Compound, Space group, Case, Functional, Calculated energy band gap [eV]
CaPdAu, Imma, -, r2SCAN, 0.00
TiWSe2Te2, P3m1, -, SCAN+rVV10, 0.00
BSi2As, I-42d, -, HSE06, 0.62
MgHg3S3Te, Pmn21, -, DD-PBE0, 1.05
In2S2Te, R3m, -, r2SCAN+SOC, 0.00
PtZr2S3Se3, P3m1, -, HSE06+D3(BJ), 0.48
Na2RuI6, R-3, -, HSE06, 0.82
Re3FeB4, Pm, -, HSE06, 0.00
In3AlP3As, Amm2, -, HSE06, 1.71
Y3Zr, Pmm2, -, HISS+SOC, 0.00
Rh3Al, P4/mbm, at the lattice parameters of Pd3Al, r2SCAN, 0.00
Bi4Al3GaO12, P-1, -, B3LYP, 4.12